First-principles data

GGA-PBE run on tetragonal CoRuMoTi₃ (space group P4mm), -1% isotropic strain within the (001) plane finished: D(E) averaged from about 0.2 eV below to about 0.2 eV above E_F = 0.754 states/eV per atom, spin polarization near the Fermi level = -7.21 %, largest local spin magnetic moment μ_spin = 0.505 Bohr magnetons, elastic strain energy = 3.733 meV/atom, half-trace of the in-plane stress tensor (compression negative) = -3.786 GPa